First-principles data

K2Na2CdP2 in R-3m, rhombohedral was studied in HSE06, on r²SCAN's cells, where its dE_g/dP (HSE06) equals 100 meV per GPa and its HSE06 band gap volume deformation potential equals -1.96 eV.

Within r2SCAN meta-GGA, ZrTiCr2Ge2 (112) in P21/m, monoclinic is found to have a work function φ of 4.2 eV.

SrMg3In in Pnma, orthorhombic was studied in r2SCAN meta-GGA, where its ΔH_f equals -0.2 eV/atom.

Within r²SCAN+rVV10, GdBrCl in R3m, rhombohedral is found to have an average volume per atom of 28 Å^3/atom.

Within DFT (HSE06), CuMn(CO3)2 in P-1, triclinic (start: HSE06) is found to have a HSE06 starting-point band gap for G0W0 of 2.69 eV.

PtTi2Te4 in P21/m, monoclinic was studied in r²SCAN+rVV10 (remark: the magnetic order is undecided), where its max. atomic moment equals 1.20 Bohr magnetons, its magnetization equals 0.13 T, its abs(P(E_F)) equals 53 % and its E(lowest non-FM order) − E(FM) equals 0.0 meV per magnetic atom.

Within r2SCAN meta-GGA, NbIn5Al in P4/mbm, tetragonal is found to have an average volume per atom of 24 Å^3/atom.

BaBi2O5 (010) in Cmcm, orthorhombic was studied in r2SCAN meta-GGA, where its E_surf equals 0.5 J/m^2.